Calculated properties

r2SCAN run on Ti3Ta (space group Imm2, No. 44) finished: lattice constant a = 2.813 Å, lattice constant b = 9.429 Å, lattice constant c = 5.273 Å, density = 7.708 g/cm³, mean distance to the nearest neighbour = 2.765 Å, shortest distance between two atoms = 2.759 Å
r2SCAN run on Y4InSe3 (space group I4/mmm) finished: lattice constant a = 5.891 Å, lattice constant c = 11.79 Å
PBEsol run on A15 Mo3Ge finished: lattice constant a = 4.908 Å [experiment: a = 4.93 Å (cubic)]
r²SCAN+D3(BJ) run on TiMoS2Se2 (space group P3m1, No. 156), phosphorus at the sulfur position (next to 3 Ti), 1/8 substitution finished: lattice constant a = 3.331 Å, lattice constant c = 12.28 Å, mean distance from the doped site to its 3 nearest neighbours = 2.392 Å, change in volume per atom = -0.772 %
r2SCAN run on layered perovskite Sr2TiO4, copper at the titanium position, 1/5 substitution finished: lattice constant a = 3.861 Å, lattice constant c = 12.71 Å, mean distance from the doped site to its 6 nearest neighbours = 1.963 Å, change in volume per atom = -0.919 %
r2SCAN run on Ti2CuH2 (space group I4/mmm), Au substituting for Cu, 1 in 5 finished: lattice constant a = 3.006 Å, lattice constant c = 11.27 Å, mean distance from the doped site to its 20 nearest neighbours = 2.954 Å, change in volume per atom = 2.053 %
r2SCAN run on Rb2Li2ThO4 (space group C2/m), S substituting for O (4-fold site), 1 in 16 finished: lattice constant a = 13.06 Å, lattice constant b = 3.640 Å, lattice constant c = 6.780 Å, mean distance from the doped site to its 4 nearest neighbours = 2.469 Å, change in volume per atom = 4.369 %
PBEsol run on ZrCoCu2 (space group I4/mmm, No. 139) finished: lattice constant a = 3.581 Å, lattice constant c = 8.241 Å, density = 8.713 g/cm³, mean distance to the nearest neighbour = 2.532 Å, shortest distance between two atoms = 2.532 Å
r2SCAN run on Sc12FeRu17Sn6 (space group P-31m, No. 162) finished: lattice constant a = 7.896 Å, lattice constant c = 10.84 Å
r2SCAN run on Ti8C4O3 (space group C2/m, No. 12), silicon at the carbon position (site 3 of 3), 1/8 substitution finished: lattice constant a = 8.695 Å, lattice constant b = 8.746 Å, lattice constant c = 6.137 Å, mean distance from the doped site to its 6 nearest neighbours = 2.327 Å, change in volume per atom = 4.800 %
r2SCAN run on Zn3Se2Te (space group P3m1), Br substituting for Se (site 1 of 4), 1 in 16 finished: lattice constant a = 4.141 Å, lattice constant c = 20.20 Å, mean distance from the doped site to its 4 nearest neighbours = 2.746 Å, change in volume per atom = 1.366 %
r2SCAN run on K3H2F (space group I4/mmm, No. 139), oxygen at the fluorine position, 1/9 substitution finished: lattice constant a = 3.906 Å, lattice constant c = 16.54 Å, mean distance from the doped site to its 6 nearest neighbours = 2.776 Å, change in volume per atom = 0.470 %
r2SCAN run on LaGaSbBi (space group C222_1, No. 20) finished: lattice constant a = 4.462 Å, lattice constant b = 23.36 Å, lattice constant c = 4.471 Å
r2SCAN run on HfPdZn4 (space group P4/mmm, No. 123) finished: lattice constant a = 3.021 Å, lattice constant c = 9.977 Å, density = 9.963 g/cm³, mean distance to the nearest neighbour = 2.665 Å, shortest distance between two atoms = 2.619 Å
r2SCAN run on YScRhPt (space group P4mm, No. 99) finished: lattice constant a = 3.344 Å, lattice constant c = 6.728 Å
PBEsol run on β-NiB4O7, aluminum at the boron position (site 2 of 2), 1/16 substitution finished: lattice constant a = 11.02 Å, lattice constant b = 6.359 Å, lattice constant c = 5.196 Å, mean distance from the doped site to its 4 nearest neighbours = 1.711 Å, change in volume per atom = 2.754 %